1. Al3PAsSb (C222), N substituting for As, 25% N: AM05 theoretical energy gap between occupied and unoccupied states 0.101 eV
2. NiCoFe$_{2}$(11$\bar{2}$0) (R3m), 4.9 Å film: DFT (r2SCAN) net magnetic moment μ 2.17 μB/atom
3. Hg2Mg7ZnSe2Te8 (Cm): DFT (r2SCAN) (remark: doubtful: it includes the strain energy of another functional's geometry) heat of formation -0.89 eV/atom
4. Al$_{2}$CaSe$_{4}$(100) (I422), 11.2 Å film: HISS theoretical bandgap 4.08 eV
5. pyrite-type palladium diselenide, vanadium incorporated on the palladium sublattice, 1 in 8: DFT (r2SCAN) length of lattice vector a 6.198 angstrom, average distance from the dopant site to its 6 nearest neighbors 2.469 angstrom, change in cell volume per atom -1.873 %
6. Zn$_{4}$HgS$_{2}$Te$_{3}$ (Cm), neutral Hg$_\text{Zn}$ center (site 2 of 4), 30-atom cell, from the pure elements: DFT (PBEsol) formation enthalpy 0.84 eV
7. Na$_{5}$HClF$_{3}$ (Cm): DFT (PBEsol) electron band mass 0.68 m0
8. SnTiSr$_{2}$O$_{6}$ (Fm$\bar{3}$m): hybrid DFT (HSE06) heat of formation -2.80 eV/atom
9. AlZnLa(110) (C2/m), 7.9 Å film: DFT (LDA) E$_{vac}$ − E$_{F}$ 3.30 eV
10. MgRh3In2 (P-3m1): MS-B86bl average DOS within approximately ±0.4 eV of the Fermi level 0.292 states/eV per atom
11. gold(10$\bar{1}$1), 12.1 Å film: TM theoretical bandgap 0.00 eV; vs lab value: bulk Au (Fm-3m): band gap 0 eV (a metal, no gap)
12. NbTaN$_{2}$ (P$\bar{3}$m1), O$_\text{N}$ center (next to 6 Ta), 16.7% O: DFT (r2SCAN) length of lattice vector a 2.900 angstrom, cell parameter along the c axis 17.86 angstrom, average distance from the dopant site to its 6 nearest neighbors 2.313 angstrom, change in cell volume per atom 0.223 %
13. Pt5SiBi (P4/mmm): DFT (r2SCAN) length of lattice vector a 3.987 angstrom, cell parameter along the c axis 7.380 angstrom
14. Pb$_{7}$SSe$_{5}$Te (Cm), neutral Vac$_\text{Pb}$ center (site 5 of 7), 42-atom cell, from the pure elements: PET-OMat-S (machine-learned potential) formation enthalpy 1.49 eV
15. Ag$_{3}$Ti$_{2}$ (P4/nmm): PBEsol+SOC average DOS within approximately ±0.2 eV of the Fermi level 0.546 states/eV per atom, maximum local spin moment 0.438 Bohr magnetons, maximum on-site orbital magnetic moment (absolute value) 0.008 Bohr magnetons
16. CoAgCu4 (P4mm): r2SCAN+rVV10 net magnetic moment μ 0.30 μB/atom
17. Hg$_{2}$CdSSe$_{2}$ (Cmc2$_{1}$): N12 VRH shear modulus G 15.76 GPa, VRH-averaged elastic modulus E 42.75 GPa, ν$_{VRH}$ 0.356, longitudinal wave speed c$_{L}$ in a polycrystal 3.179 km/s, aggregate shear-wave velocity V$_{S}$ 1.503 km/s, θ$_{D}$ from elastic constants 166.0 K
18. ZnAu$_{2}$Mn(110) (Fm$\bar{3}$m), 6.6 Å film: DFT (PBEsol) theoretical bandgap 0.00 eV
19. BiYLa (P4/nmm): hybrid DFT (HSE06) average DOS within approximately ±0.2 eV of the Fermi level 0.648 states/eV per atom
20. TcCs$_{2}$F$_{6}$ (P$\bar{3}$m1): AM05 average DOS within approximately ±0.4 eV of the Fermi level 0.933 states/eV per atom
21. Al$_{2}$Zn$_{4}$Sc$_{3}$(110) (C2/m), 7.7 Å film: r2SCAN+D3(BJ)-ATM surface energy per unit area 1.81 J/m²
22. TlFeS2 (C2/m): DFT (PBEsol) (remark: not the ground state; doubtful: the cells may be in different spin or electronic states, so their differences needn't come from the stated change) average DOS within approximately ±0.4 eV of the Fermi level 0.625 states/eV per atom
23. rutile vanadium(IV) oxide(001) (P4$_{2}$/mnm), 7.0 Å film: DFT (LDA) theoretical bandgap 0.00 eV; vs lab value: bulk VO2 (monoclinic M): band gap 0.7 eV (approximate, insulating low-temperature phase)
24. In2GaPAs2 (P1), Ge substituting for P, 1 in 6: hybrid DFT (HSE06) (remark: doubtful: it includes the strain energy of another functional's geometry) substitution energy E$_{sub}$ 1.75 eV